r²SCAN run on V5Ir(010) surface (space group No. 65), film thickness 18.7 Å finished: work function = 4.76 eV
PBEsol run on AuPb3 (space group I-42m), (100) surface, 9.0 Å film finished: γ_surf = 0.58 J/m2
HSE06 run on Fe4GaAl5 (space group P4/mmm), (110) surface, 4.1 Å film finished: DOS near E_F (about ±0.2 eV) = 0.286 states/eV per atom, spin polarization around the Fermi energy = 4.83 %, maximum atom-resolved spin moment = 2.959 Bohr magnetons
rev-vdW-DF2 run on HfWNbC3 (space group No. 156), nitrogen dopant on a carbon site (NC) (next to 3 Hf and 3 W), 16.7% N-doped finished: DOS near E_F (about ±0.4 eV) = 0.343 states/eV per atom
r²SCAN run on CoNi2Al2(0001) surface (space group No. 166), film thickness 9.7 Å finished: net magnetic moment μ = 0.18 Bohr magnetons per atom
PBEsol run on CaTi3Bi4 (space group Fmmm), W substituting for Ca, 1 in 4 finished: DOS near E_F (about ±0.4 eV) = 0.582 states/eV per atom
HISS+SOC run on Ti2WSi2(101) surface (space group No. 127), film thickness 10.6 Å finished: calculated band gap = 0.00 eV
BLYP run on magnesium boron nitride(110) surface (space group No. 123), film thickness 4.4 Å finished: CBM depth below vacuum = 2.88 eV
HSE06 run on EuCu2Ga2 (space group No. 129) finished: net magnetic moment μ = 1.47 Bohr magnetons per atom
r²SCAN run on Ta2Ni3 (space group No. 129), niobium dopant on a tantalum site (NbTa) (10-fold site), on 1 of 16 sublattice sites finished: energy of substitution = 0.27 eV
r²SCAN+D3(BJ) run on Ba3GeO5 (space group P-43m), Na substituting for Ba, 1 in 12 finished: energy of substitution = 3.85 eV
r²SCAN run on Cd2HgZnS4 (space group No. 115), tellurium dopant on a sulfur site (TeS) (next to 2 Cd and 2 Hg), on 1 of 16 sublattice sites finished: length of lattice vector a = 4.092 Å, unit-cell edge length c = 11.73 Å, mean dopant-site bond length (CN = 4) = 2.764 Å, volume change per atom = 2.085 %
r²SCAN+rVV10 run on In6NP5 (space group No. 25), iron dopant on an indium site (FeIn) (site 4 of 4), on 1 of 12 sublattice sites finished: energy of substitution = 1.18 eV
r²SCAN run on Hf6GaSb2 (space group No. 189) finished: DOS near E_F (about ±0.2 eV) = 0.307 states/eV per atom
HISS run on zirconium monosulfide, (100)-oriented slab, ≈9 Å thick, S → O substitution at the outermost S sites finished: work function = 3.21 eV
r²SCAN+rVV10 run on RuPtNi2Al4 (space group No. 99), neutral ruthenium vacancy defect (VRu), 32-atom simulation cell, with respect to the elemental phases finished: defect formation energy = 2.09 eV
r²SCAN+SOC run on Zr3AlN (space group No. 63) finished: DOS near E_F (about ±0.2 eV) = 0.526 states/eV per atom
HSE06 run on SrZn2(11-20) surface (space group No. 194), film thickness 8.7 Å (remark: doubtful: it includes the strain energy of another functional's geometry) finished: γ_surf = 0.68 J/m2
HSE06 run on Cs2TlCl5(100) surface (space group No. 107), film thickness 19.3 Å finished: mean nearest-neighbour distance = 2.792 Å, extent of the slab's atomic coordinates along the surface normal = 18.98 Å, shortest nearest-neighbor distance = 2.455 Å
BLYP run on Sc2LiAgHf2Se8 (space group No. 44) finished: electron band mass = 0.48 m_e
PBEsol run on Pt2Si (space group P31m), Fe substituting for Si (9-fold site), 1 in 9 finished: DOS near E_F (about ±0.4 eV) = 0.317 states/eV per atom, spin polarization around the Fermi energy = -1.68 %, net spin magnetisation per cell = 4.355 Bohr magnetons, maximum atom-resolved spin moment = 3.195 Bohr magnetons
PBEsol run on SrCa8Bi6 (space group No. 148) finished: Debye characteristic temperature from elastic data = 139.9 K
r²SCAN run on cubic spinel CuRh2O4, selenium dopant on an oxygen site (SeO), on 1 of 16 sublattice sites finished: energy of substitution = 2.01 eV
PBEsol run on Mg3In (space group No. 194), neutral magnesium vacancy defect (VMg), 24-atom supercell finished: DOS near E_F (about ±0.4 eV) = 0.402 states/eV per atom